The reaction O-SiPh(OMe)2* + H2O → O-Si(OH)(OMe)2* + C6H6 (co-reactant's ligand exchange; following O-H* + SiPh(OMe)3 → O-SiPh(OMe)2* + MeOH; the grafted Si is bonded to one O of the surface) on α-cristobalite SiO2(101) surface with a single-silanol density of 4.9 nm⁻² (1.63 nm² supercell) was studied in ωB97M-V//r2SCAN+rVV10 with a CCSD(T) cluster correction (remark: not checked against measurements), where its adsorption energy before reaction (negative if bound) equals -0.71 eV, its reaction energy (from the separated reactants to the separated products) equals -0.81 eV, its reaction energy (from the separated reactants to the adsorbed products, before desorption) equals -1.20 eV and its desorption energy of the gaseous product equals 0.39 eV.
Within transition-state theory on r2SCAN+rVV10, the reaction [CHO2]* + Hf(NMe2)4 → NMe2* + [CHO2]Hf(NMe2)3* (Hf(NMe2)4 = tetrakis(dimethylamido)hafnium) at a full inhibitor layer of HCOOH (bound by HCOOH → CHO2* + ½ H2; 7.4 per nm²), less one molecule per cell, on bare W(110) (1.48 nm² cell, gas at 10 Pa) (remark: not checked against measurements; an unconfirmed saddle; the product can fall back, so it assumes a further step that takes 1 s; with estimated vibrations) is found to have a log10 of the net rate per site in s⁻¹, ignoring competing reactions (150 °C) of -16.9, a log10 of the net rate per site in s⁻¹, ignoring competing reactions (250 °C) of -15.1 and a log10 of the net rate per site in s⁻¹, ignoring competing reactions (350 °C) of -15.3.
the loss of one H atom from adsorbed CH3CH to the Ru(0001) surface, leaving CH2CH* and H* was studied in harmonic transition-state theory on rev-vdW-DF2 (remark: this method missed its lab check on barriers), where its log10 of the forward rate constant in s⁻¹ (200 °C) equals 10.3, its log10 of the forward rate constant in s⁻¹ (300 °C) equals 10.7, its log10 of the forward rate constant in s⁻¹ (400 °C) equals 11.0 and its log10 of the backward rate constant in s⁻¹ (300 °C, per site at unit coverages) equals 7.6.
Interstitial H in tetragonal PbTiO3 (P4mm) was studied in DD-RSH-CAM (remark: a lower state may be missing; this method missed its lab check), where its highest stable charge equals 1 e and its lowest stable charge equals -1 e.